First-principles data

Task: estimate the PBEsol+D3(BJ) result for ordered AgHgPSe2.5S1.5 (space group #1) (remark: doubtful: it includes the strain energy of another functional's geometry).
Answer: mixing energy relative to AgHgPS4 and AgHgPSe4 in the Pc structure 3.245 meV/atom

Task: estimate the LDA result for ordered AgHgPSe1.5S2.5 (space group #1).
Answer: mixing energy relative to AgHgPS4 and AgHgPSe4 in the Pc structure 2.086 meV/atom